Simulation summary

HSE06 gives a Zn–Cl defect pair (Zn_Ga–Cl_O) in β-gallium oxide [C2/m, No. 12] (charge +1, spin 1/2, on the Ga site with 4 O at a mean 1.84 Å and the O site with 3 Ga at a mean 1.91 Å, about C1 symmetry, nucleus: Ga with 4 O at 1.82 to 1.88 Å, 3.12 Å from the atom with the most spin) a nuclear quadrupole coupling constant (NQCC) of gallium-69 of 21.9 MHz, a quadrupole asymmetry parameter of 0.78, a spin-up minus spin-down electron count in the atom's Voronoi cell of -0.004 electrons, a PAW-sphere s spin population of the atom of -0.002 electrons, a site-projected net spin of p character (PAW sphere) of -0.004 electrons and a d contribution to the site's PAW-sphere spin magnetisation of 0.001 electrons.
r2SCAN on HSE06 geometries gives a vacancy–Sc defect pair (v_Ga–Sc_Ga) in wurtzite gallium nitride (charge -2, spin 1/2, about C1 symmetry, nucleus: Ga with 4 N at 1.92 to 1.96 Å, 1.92 Å from the atom with the most spin, the higher in isotropic coupling's size of 2 such) a nuclear quadrupole coupling constant (NQCC) of gallium-69 of 13.7 MHz and a spin-up minus spin-down electron count in the atom's Voronoi cell of -0.006 electrons.